DFT results

Al₂Zr₃Hf₃C₂ (space group Cm, no. 8)
functional: r2SCAN+SOC
remark: doubtful: it includes the strain energy of another functional's geometry
energy of formation: -0.71 eV per atom

RuBaO₃ (space group P6₃mc, no. 186)
functional: GGA-PBEsol
energy of formation: -1.92 eV per atom

GaInFe₄Y₄ (space group C2/m, no. 12)
functional: LDA
energy of formation: -0.23 eV per atom

Hf2Zr7TiZn10 (space group I4mm)
functional: PET-OMat-S (machine-learned potential)
energy of formation: -0.26 eV per atom

La6In2Al (space group P-62m)
functional: r²SCAN
energy of formation: -0.40 eV per atom

Ga₄AlN₃As₂ (space group P1, no. 1)
functional: r²SCAN
energy of formation: -0.51 eV per atom

CuAg₃Co₂ (space group P3m1, no. 156)
functional: SevenNet-0 (machine-learned potential)
energy of formation: 0.30 eV per atom

Zn₂Pb₃S₅ (space group C2/m, no. 12)
functional: GGA-PBEsol
energy of formation: -0.50 eV per atom